DFT results

Formula, Symmetry, Case, Method, Remark, Result
ZrN, Fm-3m, "F migration by the interstitial mechanism, under 1 bar each of HF and H2, as if the solution stayed dilute and no compound formed", PBEsol + harmonic transition-state theory on rescaled r2SCAN geometries and vibrations, not checked against measurements, log₁₀ of the permeability Φ (atoms m⁻¹ s⁻¹) at 100 °C -48.9; log₁₀ of the permeability Φ (atoms m⁻¹ s⁻¹) at 400 °C -19.3; log₁₀ of the permeability Φ (atoms m⁻¹ s⁻¹) at 800 °C -5.5
"H-covered Si(001)-2×1, with one P atom just under the site", -, "reaction Si2H6(g) + H* → SiH3* + SiH4(g) (exchange with a surface group; the molecule's Si atom gives one of its own H atoms to the leaving group, and takes the surface's) at a surface Si atom, 2.36 nm² cell", RPBE//r2SCAN+rVV10, not checked against measurements, binding energy before reaction (negative if bound) 0.40 eV; E_rxn (separated products vs. separated reactants) -0.04 eV; reaction energy excluding product desorption (separated reactants to adsorbed products) 0.11 eV; energy needed to release the adsorbed product into the gas phase -0.15 eV
surface step BH2OC(CH3)(CHC(CH3)(O))* → BHOC(CH3)(CHC(CH3)(O))* + H* on the Ru(0001) surface, -, -, rev-vdW-DF2, -, "B–H distance in the transition state, breaking bond 1.91 Å; ν_imag of the transition state (magnitude, slab frozen) 280 1/cm; Q_ads^TS (Bader, net) -0.83 e"
Cl-terminated Ge(001)-(2×1) except at the reaction site, -, "reaction Si2H6(g) → Si2H5* + H* (dissociative adsorption) at the two atoms of one dimer (bare Ge and bare Ge), 2.56 nm² cell", RPBE//r2SCAN+rVV10, not checked against measurements, "binding energy before reaction (negative if bound) 0.10 eV; energy of reaction, from isolated reactants to product -0.76 eV"